r2SCAN predicts that the (100) surface of La(SeO3)F [P21/c] has a surface energy of 0.5 J/m2.